formula & symmetry & system & theory & remark & E$_{vac}$ − E$_{CBM}$ [eV] \\
\hline
Mg2Al2Se5 & P-3m1 & sheet, 2 layers & HSE06+D3 & - & 3.22 \\
(0 0 1)-oriented RbAuCdS$_2$ surface & No. 54 & d$_{slab}$ = 10.4 Å & vdW-DF3-opt1 & - & 3.29 \\
In$_7$GaSe$_5$S$_3$ & No. 6 & atomically thin sheet, N = 2 layers & r2SCAN+D3(BJ) & doubtful & 4.30 \\
HfS$_3$ (hafnium trisulphide) & - & atomically thin sheet & r²SCAN & - & 4.73 \\
WMoS$_3$Te & No. 6 & atomically thin sheet, 1L & LDA & doubtful & 3.77 \\
TaGaOCl4 & C2 & sheet, 2 layers & HISS+SOC & - & 4.73 \\
AsSeCl & No. 186 & atomically thin sheet, 1L & mTASK & doubtful & 4.71 \\
ordered PtS$_{0.5}$Se$_{1.5}$ & - & neutral v$_\text{Pt}$ (next to 2 S and 4 Se) in a sheet, 24-atom simulation cell & r²SCAN & - & 5.04 \\